DFT results

When the reaction O-H* + Hf(NMe2)4 → O-Hf(NMe2)3* + HNMe2 (Hf(NMe2)4 = tetrakis(dimethylamido)hafnium) at a full inhibitor layer of imidazole (bound by imidazole + OH* → C3H3N2* + H2O; 3.3 per nm²) on amorphous HfO2 with 6.7 OH per nm² (1.19 nm² cell, gas at 10 Pa) is calculated with transition-state theory on r²SCAN+rVV10 (remark: not checked against measurements; one patch of a glass that a learned potential made; with estimated vibrations), the log10 of the prefactor of the reaction from the adsorbed state in s⁻¹ at 250 °C is 13.1, the lg(k_rev/s⁻¹), T = 250 °C is 11.4 and the base-10 logarithm of the reactive sticking coefficient, 250 °C is 0.0.
When the reaction HfCp(NMe2)3 → Hf(C5H5)(NMe2)2* + NMe2* (HfCp(NMe2)3 = (cyclopentadienyl)tris(dimethylamido)hafnium) at a full inhibitor layer of thiophene (bound by thiophene → C4H3S* + ½ H2; 4.7 per nm²), less one molecule per cell, on clean (111) facet of Cu (at a gas pressure of 10 Pa, in a 1.48 nm² simulation cell) is calculated with transition-state theory on r²SCAN+rVV10 (remark: not checked against measurements; a surface atom is drawn up, over an unknown barrier; an unconfirmed saddle; the inhibitors move aside, over an unknown barrier; with estimated vibrations), the log10 of the prefactor of the reaction from the adsorbed state in s⁻¹ at 250 °C is 9.8 and the common logarithm of the forward reaction rate coefficient (per second, from the adsorbed state) at 250 °C is -11.2.
We ran transition-state theory on r²SCAN+rVV10 on the reaction MoO2(acac)2 → MoO(acac)2* + O* (MoO2(acac)2 = bis(acetylacetonato)dioxomolybdenum) at a full inhibitor layer of acetic acid (bound by AcOH → C2H3O2* + ½ H2; 7.4 per nm²) on clean (110) facet of W (at a gas pressure of 10 Pa, in a 1.48 nm² simulation cell) (remark: not checked against measurements; from a constrained structure, not a true saddle; the inhibitors move aside, over an unknown barrier; with estimated vibrations) and found that its log10 of the prefactor of the reaction from the adsorbed state in s⁻¹ at 250 °C is 9.1 and its common logarithm of the forward reaction rate coefficient (per second, from the adsorbed state) at 250 °C is -34.2.
We ran transition-state theory on r²SCAN+rVV10 on the reaction [C6H6N]* + LaCp3 → C5H5* + [C6H6N]La(C5H5)2 (LaCp3 = tris(cyclopentadienyl)lanthanum) at a full inhibitor layer of aniline (bound by aniline → C6H6N* + ½ H2; 4.5 per nm²) on bare TiN(100) slab (at a gas pressure of 10 Pa, in a 1.78 nm² simulation cell) (remark: not checked against measurements; an inhibitor lifts off the surface, over an unknown barrier; from a constrained structure, not a true saddle; its electronic state is in doubt; with estimated vibrations) and found that its log10 of the prefactor of the reaction from the adsorbed state in s⁻¹ at 250 °C is 12.7 and its common logarithm of the forward reaction rate coefficient (per second, from the adsorbed state) at 250 °C is -16.0.